Computed values

Task: estimate the optPBE-vdW result for tetragonal Ni$_{4}$Co$_{2}$FeMn in P4mm.
Answer: average DOS within approximately ±0.4 eV of the Fermi level 1.118 states/eV per atom, spin polarization near the Fermi level -0.88 % and highest spin magnetic moment among all atomic sites 2.855 Bohr magnetons